DFT results

formula & symmetry & case & functional & remark & mean electron mass [electron masses] & experiment \\
\hline
Rb2SnF6 & P-3 & +1.8% shear strain between [0001] and [1-100] & LDA & - & 0.61 & - \\
Ga₂AlN₃ & P3m1, No. 156 & ε_biax = +1.5% in the (0001) plane, all other strains zero & PBEsol & - & 0.21 & - \\
lutetium orthoniobate & P4̄m2, No. 115 & - & PBE & doubtful & 0.60 & - \\
Si₂GeO₆ & C2, No. 5 & ε_biax = -3% in the (001) plane & vdW-DF2 & - & 0.57 & - \\
PbSrZr2O6 & R3m & on the lattice of PbCaZr2O6 & PBEsol & - & 0.46 & - \\
ordered Sn₀.₅Si₀.₂₅Ge₀.₂₅O₂ & Immm, No. 71 & ε_biax = -1.5% in the (001) plane & PBEsol & - & 0.25 & - \\
gamma-copper monoiodide & - & ε_biax = -2.25% in the (111) plane, all other strains zero & r²SCAN & - & 0.18 & unstrained CuI (F-43m): electron mass = 0.33 m_e (from emission band temperature shift, exciton-electron collision emission) \\
ZnCdSb₂O₇ & Imma, No. 74 & - & PBE & - & 0.18 & - \\